We ran DFT-r2SCAN on wurtzite AlN with Mg on 25% of the cation sites and Hf on 25% of the cation sites, with the dopants confined to every second basal plane (stress-free, Al24Mg12Hf12N48 cell) (remark: the same calculation in r2SCAN+rVV10 missed its lab check) and found that its optical permittivity perpendicular to c is 5.09 and its optical permittivity along c is 5.32.